{"compound": "monoclinic MoSeTe", "space_group": "C2/m, no. 12", "method": "PET-MAD-S 1.6+D3(BJ) (machine-learned potential)", "enthalpy of formation [eV per atom]": -0.52}
{"compound": "trigonal Hf2TiNb3N6", "space_group": "P3m1, no. 156", "method": "DFT-PBE", "enthalpy of formation [eV per atom]": -1.34}
{"compound": "2H-WS2", "method": "rev-vdW-DF2", "enthalpy of formation [eV per atom]": -0.97, "observed": "formation enthalpy = -62 kcal/mol (298 K)"}
{"compound": "α-quartz GeO2", "method": "DFT-PBE", "enthalpy of formation [eV per atom]": -1.61, "observed": "formation enthalpy = -131.7 kcal/mol, or -1.904 eV/atom (quartz type)"}